Computed values

At the GGA-PBEsol level, IrTi [Pmma, no. 51] shows a computed band gap of 0.00 eV. Measurements on IrTi (phase not stated) find a band gap of 0 eV (a metal, no gap).
According to DD-r2SCANH, ZnSiN₂ [I4̄2d, no. 122] has a computed band gap of 5.24 eV.
According to HSEsol, GaAg₂Y₂ [Cmmm, no. 65] (constrained to the Y₂Cu₂Ga lattice) has a computed band gap of 0.00 eV.
According to HISS+SOC, Hf₃S₄Se₂ [P3m1, no. 156] has a computed band gap of 1.56 eV.
According to SCAN+rVV10, W₂ZrS₅Se [Cm, no. 8] (P = 6 GPa) has a computed band gap of 0.00 eV.
At the HSE06 level, tetragonal SiS₂ (ε_biax = +1.6% in the (100) plane) shows a computed band gap of 4.28 eV.
According to GGA-PBEsol, MgBaPF [P4/nmm, no. 129] has a computed band gap of 1.68 eV.
At the rVV10 level, ordered Ge₀.₂₅Sn₀.₇₅O [Amm2, no. 38] shows a computed band gap of 0.54 eV.